When Hg2SnS2Te (space group Imm2) is calculated with GGA-PBEsol, the mean atomic volume is 23.9 Å^3/atom.